crystal; symmetry; system; method; electronic density of states near the Fermi level (within about 0.2 eV) [states/eV per atom]; highest spin moment of any atom [μ_B]
GdP; Fm-3m; (001) surface, 11.3 Å film; LDA (VWN); 0.095; 6.951